Cd2Zn2PbGeO8 in Pmm2; DFT (PBE) (remark: doubtful: the cell and its end members may not have kept one structure); energy of mixing from CdZnPbO4 and CdZnGeO4 in the Pmma structure 17.33 meV/atom